Calculated properties

Within transition-state theory on rev-vdW-DF2//r2SCAN+rVV10, the reaction GaCl3 → GaCl2* + Cl* at a full inhibitor layer of (dimethylamino)trimethylsilane (bound by SiMe3(NMe2) + H* → SiC3H9* + C2H7N; 2.5 per nm²) on amorphous HfO2 with 6.7 OH/nm² (lateral cell area 1.19 nm², under 10 Pa of gas) (remark: not checked against measurements; one patch of a glass that a learned potential made; with estimated vibrations) is found to have a log10 of the rate constant of the reaction from the adsorbed state in s⁻¹ (250 °C) of 0.1.